Simulation summary

| Compound | Symmetry | System | Method | Remark | Result |
|---|---|---|---|---|---|
| YNi4Ga2Al | R-3m | - | HISS | - | DOS within ~0.2 eV of E_F 0.294 states/eV per atom |
| columbium | - | -2% axial strain in the [001] direction | PBEsol | - | DOS within ~0.2 eV of E_F 1.521 states/eV per atom; avg. Fermi velocity v_F 5.577 10⁵ m/s; strain energy 3.380 meV atom⁻¹; uniaxial stress (tension positive) -3.192 GPa |
| La4SbTe3 | Cmmm | lattice fixed to that of La4AsTe3 | r²SCAN+SOC | - | DOS within ~0.2 eV of E_F 0.518 states/eV per atom |
| Pu2Co | P-62m | (0001)-plane biaxial strain: +2.4% | r2SCAN | doubtful: it relaxed to a cell whose proportions differ from the given one's by over 8% | DOS within ~0.2 eV of E_F 2.260 states/eV per atom; spin polarization near the Fermi level 65.69 %; largest single-site spin moment (m_max) 5.003 Bohr magnetons; strain energy 2.587 meV atom⁻¹; average in-plane normal stress (+ tensile, − compressive) 0.687 GPa |
| Fe4IrPd3 | P4/mmm | - | r2SCAN | - | DOS within ~0.2 eV of E_F 0.771 states/eV per atom; spin polarization near the Fermi level -57.05 %; largest single-site spin moment (m_max) 3.306 Bohr magnetons |
| Ti2Ni3 | Cmcm | - | AM05 | - | DOS within ~0.2 eV of E_F 0.725 states/eV per atom |
| GdAg2In | Fm-3m | +2.25% shear strain between [110] and [001] | HISS | - | DOS within ~0.2 eV of E_F 0.259 states/eV per atom; spin polarization near the Fermi level -13.52 %; largest single-site spin moment (m_max) 7.114 Bohr magnetons |
| ordered Hf0.5Ti2.5C2 | P3m1 | pressure: 8 GPa | rev-vdW-DF2 | - | DOS within ~0.2 eV of E_F 0.337 states/eV per atom |
| ZrCuAl | Imma | +1.5% axial strain in the [010] direction | r2SCAN | - | DOS within ~0.2 eV of E_F 1.093 states/eV per atom; strain energy 2.325 meV atom⁻¹; uniaxial stress (tension positive) 3.114 GPa |
| TaRh3Co3Al | Amm2 | +1.5% shear deformation between [001] and [010] | PBEsol | - | DOS within ~0.2 eV of E_F 0.945 states/eV per atom; strain energy 1.031 meV atom⁻¹; tangential stress 1.734 GPa |
| Ru2NiCu5 | C2/m | pressure: 10 GPa | r2SCAN | - | DOS within ~0.2 eV of E_F 0.764 states/eV per atom |
| Ba3Al2In4 | C2/m | on the lattice of Sr3Al2In4 | r2SCAN | - | DOS within ~0.2 eV of E_F 0.436 states/eV per atom |